Simulation summary

Ga dangling bond (back-bonds to two As and one O) near Al2O3 on In0.5Ga0.5As(001) with a cation-terminated surface, 0.5 Å into the In0.5Ga0.5As from interface 1, the upper cation-terminated (001) face of In0.5Ga0.5As against Al2O3, total charge 0, reaction: among the atoms of Ga• + HCl, a step that breaks As-In, In-O, O-Al and Cl-H and forms In-O, In-Cl, Ga-H and Al-O by HISS (remark: one path at one site in one model; a more direct path may be much lower; not checked against measurements) -> saddle-point energy relative to the neutral dangling bond and HCl at infinite separation 0.47 eV